Calculated properties

| compound | method | remark | standard deviation of the filled Kohn-Sham defect-level position over sites, q = -1, as OH beside two trapped electrons [eV] |
|---|---|---|---|
| interstitial H in amorphous In-W-Zn oxide (In:W:Zn = 3:1:2) | HISS | a learned potential made the glass; not checked against measurements; leaves out levels buried in the valence band | 0.41 |